DFT results

r2SCAN meta-GGA gives magnesium molybdate (#13) an electron polaron coupling constant α of 3.28, a polaron binding energy E_pol (electron) of 288 meV, a polaronic electron mass of 5.7 mₑ and an average longitudinal optical (LO) phonon energy of 84 meV.
r²SCAN+rVV10 gives Ba4Fe2S4I5 (#87) (at 300 K) a κL of 0.93 W/m·K, an isotopically pure κph of 0.93 W/m·K, a lattice thermal conductivity including grain-boundary scattering (100 nm grains) of 0.81 W/m·K, a lattice thermal diffusivity αL of 0.77 mm²/s, a CV/V of 1.21 MJ/(m³ K) and a heat-capacity-weighted anharmonic phonon linewidth as a percentage of frequency of 2.2.
r²SCAN+U predicts that YVO3 (#185) (at 300 K) has a frequency at which the normalised accumulated lattice thermal conductivity reaches 50% of 73 cm⁻¹ and a frequency at which the normalised accumulated lattice thermal conductivity reaches 90% of 149 cm⁻¹.
r²SCAN+rVV10 gives RbFe2Se3 (Cmcm) a Rb a-axis RMS displacement at 298 K of 0.162 Å, a b-axis RMS displacement of Rb at 298 K of 0.182 Å, a root-mean-square displacement of rubidium along the c axis at 298 K of 0.152 Å, a Fe a-axis RMS displacement at 298 K of 0.116 Å, a b-axis RMS displacement of Fe at 298 K of 0.135 Å and a root-mean-square displacement of iron along the c axis at 298 K of 0.099 Å.